Simulation summary

| crystal | space group | case | functional | avg. NN distance rNN [Å] | film thickness (nucleus to nucleus) [Å] | minimum interatomic distance [Å] |
|---|---|---|---|---|---|---|
| AgCu2 | P-3m1 | (10-10) surface, 11.7 Å film | r2SCAN | 2.517 | 10.05 | 2.438 |